DFT results

r2SCAN+rVV10 run on Ce-alloyed polar Pca2₁ ZrO2 with Ce on 12.5% of cation sites, 0% biaxially strained (111) film, disorder represented by a single Zr28Ce4O64 SQS, concerted polarization flip, polar and spacer layers exchanging roles finished: volume per cation site (at the transition state) = 34.89 Å³, calculated band gap (at the transition state) = 2.5 eV
DD-PBE0 on HSE06 geometries run on monoclinic HfO2 (P2_1/c), In_Hf-Nb_Hf, charge -1, spin 1/2, about C1 symmetry, nucleus: Nb with 7 O at 1.94 to 2.27 Å, part of the defect and with the most spin (remark: transition-metal guests' couplings missed their lab check; much of the isotropic part may be the PAW potential's error; the PAW potential put a test molecule's isotropic part far off; the orbital term is left out, and may be large) finished: isotropic ⁹³Nb hyperfine coupling a = -242 MHz
HSE06 hybrid DFT run on 4H-SiC, As_Si-H_i, quasi-cubic (k) Si site, total magnetic moment 1 μB for q = +1 and 0 μB for q = 0, metastable configuration for q = 0 (remark: one charge is never the lowest (negative U)) finished: transition level above valence band (+1/0) = 1.32 eV, transition level below conduction band (+1/0) = 1.82 eV
harmonic transition-state theory on RPBE//rev-vdW-DF2 run on reaction Al(N(CH3)2)I* → Al(N(CH3)2)* + I* on Al/Cu-terminated η2-CuAl(001) (axes b < c < a) finished: log10 of the forward rate constant in s⁻¹ (200 °C) = 7.3, log10 of the forward rate constant in s⁻¹ (300 °C) = 8.2, log10 of the forward rate constant in s⁻¹ (400 °C) = 8.8, log10 of the backward rate constant in s⁻¹ (300 °C, per site at unit coverages) = 9.9